At the GGA-PBEsol level, a gold-for-vanadium substitution in scheelite-type YVO4 (1 out of 4) shows a total spin moment ms of the cell of 2 μ_B and a maximum site-projected spin moment of 0.458 μ_B.
At the HISS level, Cu substituting for Pt (next to 4 Ge, 3 Pd and 3 Pt) in PdPt2NiGe2 [P3m1] (1 in 12) shows a DOS within ~0.4 eV of EF of 0.229 states/eV per atom.
According to HSE12s, the (110) surface of TaNb3Ru4 [P4/mmm] (8.6 Å film) has a calculated E_gap of 0.00 eV.
According to vdW-DF2, a gallium-for-silicon substitution in V4SiSb2 [C2/c, no. 15] (1 out of 4) (remark: doubtful: it includes the strain energy of another functional's geometry) has a substitutional energy of 1.07 eV.